Calculated properties

Q: What does r2SCAN+rVV10 give for a Cl atom (bonded to Ti, and to 2 Hf of the surface) of intact adsorbed TiCl4 on bare (001) surface of monoclinic HfO2 (areal coverage of 0.95 per square nanometer) (remark: the surface is metastable, as it has a lower form; at best metastable, as a reacted form is lower)?
A: The bond distance R(Cl–Ti) is 2.51 Å, the distance from Cl to the nearest surface Hf atom is 2.71 Å, the maximum bond length r_max(Cl–Hf_surf) is 2.78 Å and the vertical distance above the highest heavy atom of the adsorbate-free surface is 1.1 Å.

Task: estimate the r2SCAN+rVV10 result for a Cl atom (bonded to Ti of the surface) of reacted SiH3Cl (split into SiH3 (on N and Ti) and Cl (on Ti)) on bare TiN(100) (coverage 0.86 per nm²) (remark: other products may be lower).
Answer: Cl(adsorbate)-Ti(surface) bond distance 2.45 Å and vertical distance above the highest heavy atom of the adsorbate-free surface 2.4 Å

Task: estimate the r2SCAN+rVV10 result for a Cl atom (in ClTi; bonded to Ti) of the adsorbed product of the step O-H* + (O)2TiCl2* → (O)3TiCl* + HCl (earlier: TiCl4 binds at O-H and loses Cl as HCl, then the grafted group loses Cl as HCl to another O-H) on hydroxyl-covered (0001) face of alpha-Al2O3 bearing 15.3 bridged OH groups per square nanometre (areal coverage of 0.73 per square nanometer) (remark: the product may have lower forms).
Answer: bond distance R(Cl–Ti) 2.27 Å and vertical distance above the highest heavy atom of the adsorbate-free surface 3.0 Å